Simulation summary

Task: estimate the LAK on r2SCAN geometries result for cubic SrTiO3 (Pm-3m) with F on 1.23% of the O sites (6.2×10²⁰ cm⁻³) (periodic array of neutral dopants, at the undoped r2SCAN lattice, no spin-orbit coupling) (remark: not checked against measurements; forms that distort the whole host were lower).
Answer: height of the Fermi level above the conduction band bottom in the undoped crystal with the same free-electron density and a uniform neutralising background 0.109 eV

Q: What does r2SCAN on r2SCAN+rVV10 geometries give for 2H-stacked WSe₂ (P63/mmc) in which chlorine substitutes for 1.56% of the selenium atoms (impurity density 5.0×10²⁰ cm⁻³) (bulk layered crystal, periodic array of neutral dopants, at the undoped r2SCAN+rVV10 lattice, no spin-orbit coupling) (remark: not checked against measurements)?
A: The Fermi energy measured from the bottom of the conduction band for rigid filling of the undoped host bands with as many electrons is 0.132 eV and the density of states at the Fermi energy for a rigid-band model of the pristine host with equal electron density is 6e+21 per eV per cm³.

Task: estimate the r2SCAN on r2SCAN+rVV10 geometries result for 2H-stacked WSe₂ (P63/mmc) in which bromine substitutes for 2.08% of the selenium atoms (impurity density 6.7×10²⁰ cm⁻³) (bulk layered crystal, periodic array of neutral dopants, at the undoped r2SCAN+rVV10 lattice, no spin-orbit coupling) (remark: not checked against measurements).
Answer: Fermi energy measured from the bottom of the conduction band for rigid filling of the undoped host bands with as many electrons 0.159 eV and density of states at the Fermi energy for a rigid-band model of the pristine host with equal electron density 6.8e+21 per eV per cm³

Task: estimate the HSE06 on r2SCAN geometries result for the P63mc phase of InN incorporating 2.0×10²¹ S atoms per cm³ in place of 6.25% of its N atoms (periodic array of neutral dopants, at the undoped r2SCAN lattice, no spin-orbit coupling) (remark: not checked against measurements).
Answer: Fermi energy EF above the conduction-band minimum (CBM) 2.106 eV

Q: What does TASK on r2SCAN geometries give for B-substituted ZnO (P63mc, Zn-site dopant fraction 1.39%, dopant density 5.9×10²⁰ cm⁻³) (periodic array of neutral dopants, at the undoped r2SCAN lattice, no spin-orbit coupling) (remark: not checked against measurements)?
A: The Fermi energy measured from the bottom of the conduction band for rigid filling of the undoped host bands with as many electrons is 0.789 eV and the density of states at the Fermi energy for a rigid-band model of the pristine host with equal electron density is 1.4e+21 per eV per cm³.

Q: What does LAK on r2SCAN geometries give for β-Ga2O3 (C2/m) with Ce on 1.67% of the Ga sites (6.3×10²⁰ cm⁻³) (periodic array of neutral dopants, site beside 6 O, at the undoped r2SCAN lattice, no spin-orbit coupling) (remark: not checked against measurements; dopant states pin the Fermi level, so the carrier count is an estimate)?
A: The Fermi energy measured from the bottom of the conduction band for rigid filling of the undoped host bands with as many electrons is 0.355 eV and the density of states at the Fermi energy for a rigid-band model of the pristine host with equal electron density is 7e+20 per eV per cm³.

Q: What does r²SCAN give for MgZnO2 (Pmc21) with Ga on 3.12% of the Zn sites (6.6×10²⁰ cm⁻³) (ordered alloy, periodic array of neutral dopants, at the undoped r2SCAN lattice, no spin-orbit coupling) (remark: not checked against measurements)?
A: The height of the Fermi level above the conduction band bottom in the undoped crystal with the same free-electron density and a uniform neutralising background is 0.754 eV.

Task: estimate the TASK on r2SCAN geometries result for cubic SrTiO₃ (Pm-3m) with a 6.25% Ta fraction on the Ti sublattice (1.0×10²¹ cm⁻³) (periodic array of neutral dopants, at the undoped r2SCAN lattice, no spin-orbit coupling) (remark: not checked against measurements; forms that distort the whole host were lower).
Answer: Fermi energy EF above the conduction-band minimum (CBM) 0.142 eV

Q: What does r²SCAN give for wurtzite CdSe, space group P6₃mc (No. 186), doped with Cl at 2.78% of the Se sites (4.9×10^20 cm^-3) (periodic array of neutral dopants, at the undoped r2SCAN+rVV10 lattice, no spin-orbit coupling) (remark: not checked against measurements)?
A: The Fermi energy measured from the bottom of the conduction band for rigid filling of the undoped host bands with as many electrons is 1.096 eV and the density of states at the Fermi energy for a rigid-band model of the pristine host with equal electron density is 1.1e+21 per eV per cm³.

Task: estimate the LAK on r2SCAN geometries result for Ge-doped α-Ga₂O₃ (space group R-3c), 1.56% Ge on the Ga sublattice, 6.5×10²⁰ cm⁻³ (periodic array of neutral dopants, at the undoped r2SCAN lattice, no spin-orbit coupling) (remark: not checked against measurements).
Answer: height of the Fermi level above the conduction band bottom in the undoped crystal with the same free-electron density and a uniform neutralising background 0.865 eV

Q: What does LAK on r2SCAN geometries give for AlP (F-43m) with Sn on 3.12% of the Al sites (7.6×10²⁰ cm⁻³) (periodic array of neutral dopants, at the undoped r2SCAN lattice, no spin-orbit coupling) (remark: not checked against measurements)?
A: The Fermi energy EF above the conduction-band minimum (CBM) is 0.302 eV.

Task: estimate the LAK on r2SCAN geometries result for MgZnO2 (Pmc21) with Ga on 12.5% of the Zn sites (2.6×10²¹ cm⁻³) (ordered alloy, periodic array of neutral dopants, at the undoped r2SCAN lattice, no spin-orbit coupling) (remark: not checked against measurements).
Answer: Fermi energy measured from the bottom of the conduction band for rigid filling of the undoped host bands with as many electrons 1.553 eV and density of states at the Fermi energy for a rigid-band model of the pristine host with equal electron density 3.4e+21 per eV per cm³

Q: What does HSE06 on r2SCAN geometries give for diamond (Fd-3m) with As on 3.12% of the C sites (5.5×10²¹ cm⁻³) (periodic array of neutral dopants, at the undoped r2SCAN lattice, no spin-orbit coupling) (remark: not checked against measurements; the Fermi level is uncertain)?
A: The Fermi energy EF above the conduction-band minimum (CBM) is 0.617 eV.

Q: What does LAK on r2SCAN geometries give for BAs (F-43m) with 3.12% of the As atoms replaced by Te (1.1×10²¹ cm⁻³) (periodic array of neutral dopants, at the undoped r2SCAN lattice, no spin-orbit coupling) (remark: not checked against measurements)?
A: The Fermi energy EF above the conduction-band minimum (CBM) is 0.284 eV.

Q: What does TASK on r2SCAN geometries give for GaN (P63mc) with Cl on 1.39% of the N sites (6.1×10²⁰ cm⁻³) (periodic array of neutral dopants, at the undoped r2SCAN lattice, no spin-orbit coupling) (remark: not checked against measurements)?
A: The Fermi energy measured from the bottom of the conduction band for rigid filling of the undoped host bands with as many electrons is 1.325 eV and the density of states at the Fermi energy for a rigid-band model of the pristine host with equal electron density is 2e+21 per eV per cm³.

Q: What does HSE06 on r2SCAN+rVV10 geometries give for 2H-MoSe2 (P63/mmc) with Cl on 2.08% of the Se sites (6.7×10²⁰ cm⁻³) (bulk layered crystal, periodic array of neutral dopants, at the undoped r2SCAN+rVV10 lattice, site symmetry 3m, no spin-orbit coupling) (remark: not checked against measurements; another form is close in energy, and other methods may prefer it)?
A: The Fermi energy measured from the bottom of the conduction band for rigid filling of the undoped host bands with as many electrons is 0.142 eV and the density of states at the Fermi energy for a rigid-band model of the pristine host with equal electron density is 7.4e+21 per eV per cm³.

Q: What does r²SCAN give for InGaZnO4 (R3m) with Sn on 6.25% of the Zn sites (7.7×10²⁰ cm⁻³) (crystal with Ga and Zn in separate layers, periodic array of neutral dopants, at the undoped r2SCAN lattice, no spin-orbit coupling) (remark: not checked against measurements)?
A: The Fermi energy measured from the bottom of the conduction band for rigid filling of the undoped host bands with as many electrons is 1.415 eV and the density of states at the Fermi energy for a rigid-band model of the pristine host with equal electron density is 2.2e+21 per eV per cm³.

Task: estimate the TASK on r2SCAN geometries result for In-substituted Zn₂SnO₄ (P₄₁₂₂) (3.12% Zn-site substitution, [In] = 7.7×10²⁰ cm⁻³) (periodic array of neutral dopants, site beside 6 O, at the undoped r2SCAN lattice, site symmetry 2, no spin-orbit coupling) (remark: not checked against measurements; another form is close in energy, and other methods may prefer it).
Answer: Fermi energy measured from the bottom of the conduction band for rigid filling of the undoped host bands with as many electrons 0.888 eV and density of states at the Fermi energy for a rigid-band model of the pristine host with equal electron density 1.6e+21 per eV per cm³

Task: estimate the LAK on r2SCAN geometries result for InGaZnO4 (R3m) with Re on 11.1% of the In sites (1.4×10²¹ cm⁻³) (crystal with Ga and Zn in separate layers, periodic array of neutral dopants, at the undoped r2SCAN lattice, no spin-orbit coupling) (remark: not checked against measurements).
Answer: height of the Fermi level above the conduction band bottom in the undoped crystal with the same free-electron density and a uniform neutralising background 1.312 eV

Task: estimate the LAK on r2SCAN geometries result for BAs (F-43m) with Sn on 3.12% of the B sites (1.1×10²¹ cm⁻³) (periodic array of neutral dopants, at the undoped r2SCAN lattice, no spin-orbit coupling) (remark: not checked against measurements).
Answer: Fermi energy EF above the conduction-band minimum (CBM) 0.265 eV

Q: What does TASK on r2SCAN geometries give for AlP:Si (F-43m, N_Si = 7.6×10²⁰ cm⁻³, 3.12% of Al sites) (periodic array of neutral dopants, at the undoped r2SCAN lattice, no spin-orbit coupling) (remark: not checked against measurements)?
A: The height of the Fermi level above the conduction band bottom in the undoped crystal with the same free-electron density and a uniform neutralising background is 0.376 eV.

Q: What does HSE06 on r2SCAN geometries give for Zn2SnO4 (P4122) with Zr on 6.25% of the Zn sites (1.5×10²¹ cm⁻³) (periodic array of neutral dopants, site beside 6 O, at the undoped r2SCAN lattice, site symmetry 2, no spin-orbit coupling) (remark: not checked against measurements; another form is close in energy, and other methods may prefer it)?
A: The height of the Fermi level above the conduction band bottom in the undoped crystal with the same free-electron density and a uniform neutralising background is 2.069 eV.

Task: estimate the r2SCAN on r2SCAN+rVV10 geometries result for 2H-stacked WSe₂ (P63/mmc) in which chlorine substitutes for 1% of the selenium atoms (impurity density 3.2×10²⁰ cm⁻³) (bulk layered crystal, periodic array of neutral dopants, at the undoped r2SCAN+rVV10 lattice, no spin-orbit coupling) (remark: not checked against measurements).
Answer: height of the Fermi level above the conduction band bottom in the undoped crystal with the same free-electron density and a uniform neutralising background 0.100 eV

Q: What does HSE06 on r2SCAN geometries give for cubic BN (F-43m) with a 1.56% Ge fraction on the B sublattice (1.3×10²¹ cm⁻³) (periodic array of neutral dopants, at the undoped r2SCAN lattice, no spin-orbit coupling) (remark: not checked against measurements)?
A: The Fermi energy EF above the conduction-band minimum (CBM) is 0.497 eV.